DFT results

InAlPAs (space group P3m1) | QSGW | calculated lowest direct bandgap: 1.929 eV
Ni3CoFe3Mn (space group Imm2) | optPBE-vdW | net magnetic moment μ: 1.3 μB per atom
SrCaS2O8 (space group R-3) | PET-OMat-S+D3(BJ) (machine-learned potential) | atomic volume: 13 A^3/atom
C10H2Cl2O2S2 (space group P21/c), at 4 GPa | rVV10 (remark: without LO-TO splitting) | top zone-centre optical mode: 3211 cm-1